Computed values

At the DFT-r2SCAN level, Sc6As4TeS (C2/m) (-1% strain applied along the [001] axis) shows a lattice parameter a of 6.752 angstrom, a unit-cell parameter b of 11.72 angstrom, a unit cell dimension c of 6.660 angstrom, a mass per unit volume of 4.868 g/cm3, an average nearest-neighbor distance of 2.671 angstrom and a shortest As nearest-neighbour distance of 2.660 angstrom.

According to DFT-PBEsol, Au3Mn (Pm-3m) (remark: not the ground state) has a bulk modulus K of 155 GPa.